Simulation summary

HSE06@PBE run on ordered ZrNCl0.5Br0.5, two-dimensional (2D) nanosheet (remark: doubtful) finished: electron affinity = 3.96 eV
HSE06 run on TiSeTe, two-dimensional (2D) nanosheet (remark: doubtful) finished: electron affinity = 4.96 eV
r2SCAN run on AuCuO4Cl2, sheet finished: electron affinity = 6.12 eV
PBEsol run on WSeTe, two-dimensional (2D) nanosheet, biaxial strain ε_∥ = +3% (remark: doubtful) finished: electron affinity = 3.64 eV
LDA run on Ge2PBr, two-dimensional (2D) nanosheet finished: electron affinity = 4.65 eV
PBEsol run on MoS2, two-dimensional (2D) nanosheet finished: electron affinity = 4.22 eV
PBE run on BiSbTe3, two-dimensional (2D) nanosheet finished: electron affinity = 4.43 eV
PBE run on Hf4S3Te3Se2, sheet, +2% biaxial strain in its plane finished: electron affinity = 4.91 eV
PBEsol run on SbVC2, two-dimensional (2D) nanosheet, biaxial strain ε_∥ = -1.2% (remark: doubtful) finished: electron affinity = 5.37 eV
rSCAN run on SnS2, two-dimensional (2D) nanosheet, biaxial strain ε_∥ = +4.5% finished: electron affinity = 5.43 eV
PBEsol run on As2Se3, two-dimensional (2D) nanosheet finished: electron affinity = 4.05 eV
r2SCAN run on CrGeTe3, two-dimensional (2D) nanosheet, biaxial strain ε_∥ = -1.2% finished: electron affinity = 4.53 eV
PBEsol run on ordered GaTe0.5Se0.25S0.25, two-dimensional (2D) nanosheet, uniaxial strain ε_xx = -1%, x ∥ shortest lattice vector (remark: doubtful) finished: electron affinity = 4.00 eV
PW91 run on InS, sheet, +0.5% biaxial strain in its plane finished: electron affinity = 3.77 eV
HSE03 run on GaS, two-dimensional (2D) nanosheet finished: electron affinity = 3.58 eV
r2SCAN run on TlGaS2, two-dimensional (2D) nanosheet (remark: doubtful) finished: electron affinity = 4.16 eV
PW91 run on CoBrCl, two-dimensional (2D) nanosheet finished: electron affinity = 5.97 eV
SCAN run on SnGeHf2O6, sheet (remark: doubtful) finished: electron affinity = 2.71 eV
r2SCAN run on ScGeBiS4, sheet (remark: doubtful) finished: electron affinity = 5.36 eV
PBEsol run on ZrPtSe2Te2, two-dimensional (2D) nanosheet (remark: doubtful) finished: electron affinity = 4.53 eV
PBE run on PbTe, two-dimensional (2D) nanosheet finished: electron affinity = 3.92 eV
PBE0@PBE run on AlBN2, two-dimensional (2D) nanosheet finished: electron affinity = 1.34 eV
HSE06 run on ScGe2SbSe5, sheet, +3% biaxial strain in its plane (remark: doubtful) finished: electron affinity = 4.53 eV
LDA run on ordered TiS1.5Se0.5, two-dimensional (2D) nanosheet, uniaxial strain ε_xx = +2%, x ∥ shortest lattice vector finished: electron affinity = 6.11 eV